Simulation summary

DFT-PBE predicts that a neutral W-site vacancy (site 1 of 2) in hexagonal ordered W0.8Mo0.2N in No. 187 (simulation box of 40 atoms) has a mean outward shift of the defect site's first shell of neighbours of 0.010 Å and a largest shift of a host atom of 0.183 Å.
DFT-PBEsol gives a neutral Sb-site vacancy (site 2 of 2) in rhombohedral CdSb2TiS6 in No. 146 (simulation box of 30 atoms) a mean outward shift of the defect site's first shell of neighbours of 0.025 Å and a largest shift of a host atom of 0.239 Å.
DFT-PBE predicts that a neutral Hf-on-Mg antisite in tetragonal Os2HfMgC4 in No. 99 (simulation box of 32 atoms) has a mean outward shift of the defect site's first shell of neighbours of -0.030 Å and a largest shift of a host atom of 0.073 Å.
DFT-PBEsol predicts that a neutral Al-site vacancy (site 2 of 2) in rhombohedral AlY2N3 in No. 146 (simulation box of 24 atoms) has a mean outward shift of the defect site's first shell of neighbours of 0.485 Å and a largest shift of a host atom of 0.533 Å.
DFT-PBE predicts that a neutral As-site vacancy (next to 4 In) in rhombohedral ordered In0.5Ga0.5As in No. 160 (simulation box of 32 atoms) has a mean outward shift of the defect site's first shell of neighbours of -0.207 Å and a largest shift of a host atom of 0.528 Å.
DFT-PBE predicts that a neutral P-site vacancy in tetragonal ordered AlP0.5Sb0.5 in No. 115 (simulation box of 32 atoms) has a mean outward shift of the defect site's first shell of neighbours of -0.254 Å and a largest shift of a host atom of 0.505 Å.
DFT-PBE gives a neutral Ge-site vacancy (site 1 of 5) in monoclinic ordered Ge2.5Sn0.5N4 in No. 6 (simulation box of 28 atoms) a mean outward shift of the defect site's first shell of neighbours of -0.036 Å and a largest shift of a host atom of 0.151 Å.
DFT-PBEsol gives a neutral C-site vacancy in cubic Sc4C3N in No. 221 (simulation box of 32 atoms) a mean outward shift of the defect site's first shell of neighbours of 0.106 Å and a largest shift of a host atom of 0.109 Å.